HISS predicts that a complex of a hydrogen interstitial defect and a hydrogen interstitial defect in monoclinic HfO$_2$ (total spin moment of 1 μB in the -1 charge state and 0 μB in the -2 charge state, with a metastable structure in the -2 charge state) (remark: one charge is never the lowest (negative U); the pair isn't bound at some charges; one vibration describes it poorly; the host also self-traps holes; such barriers missed their lab check, and real ones can be far lower) has a hole capture barrier E$_b$ (classical, CCD, initial charge state q = -2) of 1.21 eV and a Marcus barrier height for hole trapping at the defect with charge -2 of 0.31 eV.
DFT-HSE06 gives a carbon interstitial defect in β-Si$_3$N$_4$ (total spin moment of 1 μB in the -3 charge state and 0 μB in the -4 charge state, with a metastable structure in the -3 charge state) (remark: one charge is never the lowest (negative U); the same atoms are lower as another defect; an unsure charge correction; from an extrapolated curve; such barriers missed their lab check, and real ones can be far lower) a hole capture barrier E$_b$ (classical, CCD, initial charge state q = -4) of 2.34 eV.